Calculated properties

- Mn4N3 in I4/mmm, substitutional Sn on the Mn site (5-fold site), 1 in 20: optB86b-vdW density of states within about 0.4 eV of the Fermi level 0.538 states/eV per atom, spin polarisation near the Fermi level 34.19 %, net spin moment of the cell 0.851 μB, largest spin moment on one atom 3.300 μB
- ordered SrMg0.25Zn0.75 in Pmm2, substitutional Hf on the Sr site (next to 2 Mg and 5 Zn), 1 in 16: HSE06 density of states within about 0.4 eV of the Fermi level 0.720 states/eV per atom
- Ag3Ni3TeO8 in C2/m: PBEsol density of states within about 0.4 eV of the Fermi level 0.261 states/eV per atom, largest spin moment on one atom 1.318 μB
- Ti4AlC3 in P6_3/mmc, substitutional Ni on the Al site, 25% Ni: r2SCAN+rVV10 density of states within about 0.4 eV of the Fermi level 0.296 states/eV per atom
- Ta4CrRh in P2/m: HSE06 density of states within about 0.4 eV of the Fermi level 0.410 states/eV per atom
- Ti5Si3 in P6_3/mcm, substitutional Sb on the Si site, 1 in 18: r2SCAN+SOC density of states within about 0.4 eV of the Fermi level 0.660 states/eV per atom
- MgNi4Ag4 in I4/mmm: BEEF-vdW density of states within about 0.4 eV of the Fermi level 1.120 states/eV per atom, spin polarisation near the Fermi level -26.66 %, largest spin moment on one atom 0.249 μB
- NiAs-type SnCu in P63/mmc, Re substituting for Sn, 1 in 16: r2SCAN density of states within about 0.4 eV of the Fermi level 0.395 states/eV per atom
- MgTaRu2 in Fm-3m, substitutional Hf on the Ta site, 25% Hf: HSE06 density of states within about 0.4 eV of the Fermi level 0.549 states/eV per atom
- L12 TiIr3 in Pm-3m, Sc substituting for Ti, 1 in 8: r2SCAN+SOC density of states within about 0.4 eV of the Fermi level 0.724 states/eV per atom
- La2Pt2SbP in P3m1, neutral P-on-Pt antisite (next to 3 Sb), 24-atom cell: HSE06 density of states within about 0.4 eV of the Fermi level 0.373 states/eV per atom
- W3VS5Se3 in P3m1: r2SCAN+D3(BJ) density of states within about 0.4 eV of the Fermi level 0.110 states/eV per atom, spin polarisation near the Fermi level -38.94 %, largest spin moment on one atom 0.963 μB
- Au2Ag5Al in Pbam, neutral Ag-on-Al antisite defect, 32-atom cell: r2SCAN+D3(BJ) density of states within about 0.4 eV of the Fermi level 0.252 states/eV per atom
- V3MoN4 in P-6m2: N12 density of states within about 0.4 eV of the Fermi level 0.367 states/eV per atom
- Sn7Ge2Si5 in Imm2: r2SCAN density of states within about 0.4 eV of the Fermi level 0.097 states/eV per atom
- Sc3AuAl2 in P4/mmm: r2SCAN density of states within about 0.4 eV of the Fermi level 0.667 states/eV per atom, shear modulus (Hill average) 43.21 GPa, Young's modulus (Hill average) 111.9 GPa, elastic constant C11 118.2 GPa, elastic constant C12 83.45 GPa, elastic constant C13 74.20 GPa